Simulation summary

| Crystal | Case | Functional | Remark | ¹⁷O NMR quadrupolar coupling parameter C_Q [MHz] |
|---|---|---|---|---|
| amorphous InGaZnO4 | O atom (bonded to 1 In, 2 Ga and 1 Zn; 3.09 Å from the defect) at an O vacancy (charge 0; the missing O was bonded to 2 Ga and 1 Zn; nearest metals Ga at 1.6 Å, Ga at 1.6 Å, Zn at 2.0 Å, Zn at 3.8 Å and In at 3.8 Å) | HSE06 on r2SCAN geometries | such values missed their lab check; a learned potential made the glass | 3.01 |